Intact adsorbed Hf(NEt2)4 on α-cristobalite SiO2(101) surface with 4.9 single silanol groups per nm² (adsorbed at an areal density of 0.61/nm²) was studied in r²SCAN on r²SCAN+rVV10 geometries (remark: at best metastable, as a reacted form is lower), where its shift of the vacuum level by the adsorbate (relative to the adsorbate-free surface) equals -0.72 eV.
Within one-shot HSE06 on r²SCAN+rVV10 orbitals and geometries, a free-standing (011)-oriented film of polar orthorhombic HfO2 (Pmn21, 5 cation layers thick) (Miller indices referred to a 3.4 × 5.1 × 3.8 Å cell, under +1.5% biaxial strain, clean surfaces) (remark: not checked against measurements; the k-mesh can miss a band edge) is found to have an electron affinity (from the bulk band edge, polarization's positive face) of 2.63 eV and an electron affinity (from the bulk band edge, polarization's negative face) of 2.63 eV.